According to HSE06, a 2D sheet of Mo1 O2 S2 W1 has an electron affinity of 4.24 eV.
At the PBEsol+D3 level, Ge2 N2 O1(110) surface (Imm2) (t_film = 8.8 Å) shows an electron affinity of 5.01 eV.
According to optB88-vdW, the (100) surface of HfZrO4 (I-4m2) (4.0 Å film) has an electron affinity of 3.15 eV.
At the LDA level, the (001) surface of rock-salt NaCl (Fm-3m) (14.0 Å film) shows an electron affinity of 1.36 eV. Experimentally, NaCl (Fm-3m) has an electron affinity of 0.5 eV.
At the HSE06 level, a (001) thin film of PbS (lead monosulfide) (thickness: approx. 15 Å) shows an electron affinity of 3.27 eV.
According to PBEsol, the (11-20) surface of Pb3S2Se (P-3m1) (4.3 Å film) has an electron affinity of 3.19 eV.
According to r2SCAN, Cl1 F1 Li2(110) surface (P4/mmm) (t_film = 16.5 Å) has an electron affinity of 0.78 eV.
At the PBEsol level, the (001) surface of LiScO2 (P41212) (6.6 Å film) shows an electron affinity of 1.62 eV.
According to HSE06, a sheet of 1T-HfS2 (P-3m1) (3 layers) has an electron affinity of 4.97 eV.
According to LDA, the (001) face of YNbO₄ (yttrium orthoniobate) (P2/c) (t_film = 10.5 Å) has an electron affinity of 3.91 eV.
At the PBE level, the (11-20) surface of wurtzite InAs (P63mc) (8.7 Å film) shows an electron affinity of 4.08 eV. When InAs (cubic, F-43m) is measured, the electron affinity is 4.9 eV.
According to r2SCAN, a 2D sheet of Ba1 Bi2 Ca1 F2 S4 has an electron affinity of 4.25 eV.
At the LDA level, As4 Ga2 In3 P1(100) surface (Imm2) (t_film = 8.4 Å) shows an electron affinity of 4.22 eV.
According to r2SCAN+rVV10, a 2D sheet of ordered Sb₂Se₁.₅Te₁.₅ (Cm) (3-layer stack) (remark: doubtful) has an electron affinity of 4.34 eV.
At the rev-vdW-DF2 level, a 2D sheet of Bi1 Sb1 Sn1 Te4 (R3m) (2-layer stack) (remark: doubtful) shows an electron affinity of 4.59 eV.
According to LDA, diamond cubic elemental silicon(001) surface (9.5 Å slab, dangling bonds saturated with H) has an electron affinity of 4.02 eV.
At the revPBE level, a 2D sheet of In1 S2 Sb3 Se1 Te3 (remark: doubtful) shows an electron affinity of 4.73 eV.
According to HSE06@PBE, a 2D sheet of Bi3 S3 Sb1 Te3 (Pm) (2-layer stack) (remark: doubtful) has an electron affinity of 4.84 eV.
According to HSE06@PBE, the (11-20) surface of ZnSiN2 (R-3m) (8.5 Å film) has an electron affinity of 3.74 eV.
According to PBE, cristobalite-type aluminium orthophosphate(100) surface (I4̄) (t_film = 5.1 Å) has an electron affinity of 2.75 eV.
At the HSE06 level, Sb substituting for S in a sheet of GeS (6.25% Sb) (remark: doubtful: the step to a band edge, which was taken from another method's bands, may not hold here) shows an electron affinity of 4.82 eV.
At the HSEsol level, the (11-20) surface of Hg2SSe (P3m1) (4.3 Å film) shows an electron affinity of 3.84 eV.
According to optB86b-vdW, a 2D sheet of 4H-stannic sulfide (P6₃mc) (1 ML) has an electron affinity of 5.36 eV. Measurements on SnS2 (P-3m1) find an electron affinity of 4.16 eV (single crystal, 300 K, slight surface contamination, possible band bending, XPS and IPES).
According to PBE, ordered SnS₀.₅Se₀.₅(100) surface (Pmn2₁) (t_film = 8.2 Å) has an electron affinity of 4.12 eV.
At the PBE+rVV10L level, Mg1 N2 Ti1(001) surface (Pnma) (t_film = 3.6 Å) shows an electron affinity of 2.74 eV.
At the PBEsol level, a 2D sheet of CrCl₃ (chromic chloride) shows an electron affinity of 4.75 eV.
At the B3LYP level, Al2 In1 N4 Sc1(112̄0) surface (P3m1) (t_film = 5.0 Å) shows an electron affinity of 2.91 eV.
At the PBE+D3(BJ) level, a 2D sheet of ordered InSe₀.₅S₀.₅ (R3m) (3-layer stack) (remark: doubtful) shows an electron affinity of 4.52 eV.
At the PBE level, rock-salt zinc monoxide(001) surface (Fm3̄m) (t_film = 10.8 Å) shows an electron affinity of 4.46 eV. In experiments on ZnO (wurtzite, P63mc), the electron affinity is 4.35 eV.
According to HSE06, wurtzite indium mononitride(112̄0) surface (t_film = 7.1 Å) has an electron affinity of 4.58 eV. Measurements on InN (P63mc) find an electron affinity of 5.7 eV.
At the r2SCAN+D3(BJ) level, a 2D sheet of S1 Se1 W1 (P3m1) (1 ML) (remark: doubtful) shows an electron affinity of 4.12 eV.
At the PBE+D3(BJ) level, a sheet of Ga2SeS (P3m1) (2 layers) (remark: doubtful) shows an electron affinity of 4.27 eV.